First-principles data

HSE run on alpha-Al2O3 (R-3c, No. 167), nearest-neighbor Hf_Al–Hf_Al pair, charge 0, spin 1, about Ci symmetry, nucleus: Al with 6 O at 1.77 to 2.03 Å, 3.32 Å from the atom with the most spin, mean of 2 alike (remark: the ground state is unsure; the isotropic part lacks core polarization) finished: smallest-magnitude principal value of the ²⁷Al hyperfine tensor = 13.2 MHz, aluminum-27 A-tensor principal value ranked second by magnitude = 13.4 MHz, aluminum-27 A-tensor principal value with the largest magnitude = 16.1 MHz
r2SCAN on HSE06 geometries run on zircon-type O4SiZr, Y_Zr, charge +1, spin 1, about C1 symmetry, nucleus: Zr with 8 O at 2.06 to 2.31 Å, 7.08 Å from the atom with the most spin finished: e²qQ/h (⁹¹Zr) = -23.5 MHz, Voronoi atomic spin population ρ = -0.013 electrons
r²SCAN run on HfO2 (Pca2_1, No. 29), W_Hf, M_tot = 2 μ_B at q = 0, M_tot = 3 μ_B at q = -1 (remark: this method missed its lab check) finished: acceptor ionization energy (0/−1) = 4.10 eV, (0/−1) defect level below the bottom of the conduction band = 0.84 eV
rev-vdW-DF2 run on atomic H adsorbed on Al-terminated γ-TiAl(110) precovered with 7.3 Br per nm², in-plane cell area 1.37 nm² (remark: the surface itself rearranges; an adsorbed state may be short-lived; the layer has a lower arrangement that the search missed; may include a further rebuilding of the surface) finished: adsorbate net charge from Bader charge analysis = -0.73 e, ΔΦ (after minus before adsorption) = -0.01 eV, highest-frequency harmonic mode of the adsorbate = 1295 1/cm
LAK with a full core hole on r2SCAN geometries run on amorphous Ga-Zn oxide (Ga:Zn = 2:1), O atom (neighbours Ga at 1.86 Å (which has 4 O), Ga at 1.87 Å (4 O), Ga at 1.89 Å (5 O)), defect-free, quenched sample 5, 1 eV broadening, energy scale calibrated to ZnO's measured peak (remark: not checked against measurements; a learned potential made the glass) finished: O K-edge XAS peak cross-section (1st of 2 peaks) = 1.01 Mb, O K-edge XAS peak cross-section (peak 2 of 2) = 1.05 Mb
HISS run on alpha-quartz SiO2 (P3221), B on Si's site next to interstitial Cu, net spin 1 μB at charge -1 and 0 μB at charge -2, in a metastable form at charge -1 (remark: it has rearranged away from the named sites; one charge is never the lowest (negative U); such values missed their lab check) finished: E_rel (q = -1, from the q = -2 geometry) = 1.19 eV, Huang–Rhys factor on the q = -1 potential energy surface, starting from the q = -2 structure = 44, 1D effective phonon energy ħΩ, charge -1, -1/-2 CCD = 21 meV, E_rel (q = -2, from the q = -1 geometry) = 1.19 eV, Huang–Rhys factor on the q = -2 potential energy surface, starting from the q = -1 structure = 43, 1D effective phonon energy ħΩ, charge -2, -1/-2 CCD = 21 meV
r²SCAN run on 2H-Se2W, nearest-neighbor V_Se–N_Se pair, 2H polytype, at the measured lattice, charge +1, C3v symmetry, atom: the defect's N, with 3 W as neighbours finished: largest wavenumber from the one-atom partial Hessian (rest of the lattice frozen) = 710 1/cm, single-atom vibrational frequency along the axis of intermediate stiffness with all other atoms frozen = 705 1/cm, ν̃_E (softest axis, all other atoms fixed) = 406 1/cm
transition-state theory on HSE06-D3(BJ)//r2SCAN+rVV10 run on H-terminated 4H-SiC(000-1) (one H per surface C atom), etch step (*Si)3CH + CH3(g) → (*Si)3C• + CH4(g) (CH3• taking H), simulation cell of 0.98 nm² (remark: this method missed its lab check on barriers; on the hexagonally stacked one of this polytype's two terraces; semilocal DFT tends to lower or remove radicals' barriers) finished: log10 of the reaction rate per free site in s⁻¹ from the gas phase at 1 Torr and 25 °C = 1.5, log10 of the reaction rate per free site in s⁻¹ from the gas phase at 1 Torr and 250 °C = 2.5, log10 of the reaction rate per free site in s⁻¹ from the gas phase at 1 Torr and 600 °C = 3.3, log10 k (k in s⁻¹, reaction from the adsorbed state, 25 °C) = 6.6, log10 k (k in s⁻¹, reaction from the adsorbed state, 250 °C) = 8.3
DD-PBE0 on HSE06 geometries run on Si, S_Si, charge +1, spin 1/2, about Td symmetry, nucleus: S with 4 Si at 2.44 Å, part of the defect, 2.44 Å from the atom with the most spin (remark: the isotropic part lacks core polarization) finished: isotropic component of the sulfur-33 hyperfine interaction = 302 MHz, b(³³S) [A∥ = a + 2b] = 0.00 MHz
LDA run on one-layer AlInSSe2 sheet isostructural with α-In2Se3, atomic layers Se-Al-S-In-Se counted from the bottom, reversed polarity (4-fold metal at top), cell clamped to the polar one (4-fold metal at bottom) (remark: not checked against measurements) finished: energy difference ΔE with respect to the polar phase = 164.70 meV per 5-atom cell, electric potential of the vacuum above relative to the vacuum below = 1.673 V
RPBE-D3//r2SCAN+rVV10 run on SiH3(NMe2) adsorbed on bare anatase TiO2(001), associative (non-dissociative) adsorption at 0.78 nm⁻² (remark: not checked against measurements; the real surface's reconstruction is left out; the surface is metastable, as it has a lower form) finished: binding energy to the surface (negative if bound) = -1.80 eV
r2SCAN+rVV10 run on ferroelectric orthorhombic (Pca2_1) Hf0.5Zr0.5O2(001) sandwiched between short-circuited Si-terminated CoSi2(001) electrodes, 8 cation planes thick, ordered alloy, fluorite-type CoSi2 strained to fit the film, abrupt single-domain model, polarization counted from cubic fluorite, with 1/2 O removed and 1/2 N added for each outermost cation at its top interface, polarized away from the top interface, planes counted from the interface that the polarization points away from (remark: not checked against measurements; the electrode is strained by up to 5.1%) finished: LDOS at EF (cation plane 7) = 0.0056 per eV per cation, LDOS at EF (cation plane 8) = 0.17 per eV per cation